Within optB88-vdW, beta′-TaRu is found to have a density of states within about 0.4 eV of the Fermi level of 1.007 states/eV per atom.
The neutral Cd vacancy in L10 PdCd (calculated in a cell of 32 atoms) was studied in HSE06, where its density of states within about 0.4 eV of the Fermi level equals 0.204 states/eV per atom.
Within HSE06, W on the Sc site in tetragonal ScZrTe (No. 129) (1 of 8 replaced) is found to have a density of states within about 0.4 eV of the Fermi level of 0.516 states/eV per atom.
Within BEEF-vdW, orthorhombic Sc5ZrRu6 (No. 71) is found to have a density of states within about 0.4 eV of the Fermi level of 0.801 states/eV per atom.